DFT results

Al6P3AsSb2 (P3m1), neutral P on the Al site (site 1 of 6), 48-atom cell by HSE06 -> calculated widest gap near the Fermi level 0.533 eV, calculated gap between filled and empty levels 0.533 eV
Ti6Ru5Ir (Immm), Hf substituting for Ti (next to 2 Ir and 6 Ru), 1 in 12 by HSE06 -> substitution energy 0.36 eV
PbN3Br (Pnma), (010) surface, 4.2 Å film by HISS -> calculated smallest direct gap 4.199 eV
gupeiite (triiron silicide), As substituting for Fe (next to 4 Fe and 4 Si), 1 in 24 by MACE-MPA-0 (machine-learned potential) -> substitution energy 2.09 eV